Calculated properties

| Formula | Symmetry | System | Method | Remark | Static k value | observed |
|---|---|---|---|---|---|---|
| LiCd2AlSe4 | No. 82 | under 8 GPa | r2SCAN | - | 7.9 | - |
| PoAlGaS4 | No. 82 | - | r2SCAN+D4 | - | 12.2 | - |
| CdMgSSe | P3m1 | - | r2SCAN | - | 7.8 | - |
| B8 baria | - | under uniaxial strain of -2.4% in the [1-100] direction | PBEsol | - | 25.8 | unstrained BaO (cubic): static permittivity = 34 (at 1 MHz) |
| Mg2Zn2SeTe3 | No. 115 | - | PBEsol | - | 9.7 | - |
| K2PtS2 | No. 36 | - | r2SCAN | - | 8.2 | - |
| NaYRuH6 | F-43m | - | r2SCAN | - | 11.8 | - |
| RbAlSbH | No. 160 | - | PBEsol | - | 9.7 | - |
| FrInS2 | No. 15 | - | r2SCAN | - | 8.7 | - |
| CaCdSn2P4 | I-4 | - | PBEsol | doubtful | 13.7 | - |
| MgSbSe2I | C2/m | +1.6% uniaxial strain along [100], other dimensions held | r2SCAN | - | 22.3 | - |
| SrLaAuSTe2 | No. 63 | +0.8% biaxial strain parallel to (001) | PBEsol | doubtful | 19.1 | - |
| Sr2MgSb2 | No. 36 | - | PBEsol | doubtful | 16.3 | - |
| Li3Lu2ScSe6 | No. 162 | - | PBEsol | - | 19.9 | - |
| AlGa3P2Sb2 | No. 5 | -1% biaxial strain parallel to (100) | r2SCAN | - | 13.0 | - |
| Rb2CaZnF6 | Fm-3m | - | PBEsol | - | 9.3 | - |
| Mg2SO | No. 65 | +5.4% [010]/[100] shear strain | LDA | - | 6.8 | - |
| MgCd4S2Se3 | No. 160 | - | r2SCAN | doubtful | 9.0 | - |
| BaCu2TiS3Se | No. 1 | - | PBEsol | doubtful | 13.5 | - |
| CsRbInGaO4 | I-4 | - | PBEsol | - | 11.9 | - |
| Na3BiSb2Te6 | C2/m | - | r2SCAN | doubtful | 62.5 | - |
| HfNb2O7 | No. 205 | under 2 GPa | PBEsol | - | 10.9 | - |
| K2BiIO6 | No. 225 | - | PBEsol | - | 28.6 | - |
| Na2InGaSe4 | No. 82 | - | r2SCAN | - | 8.2 | - |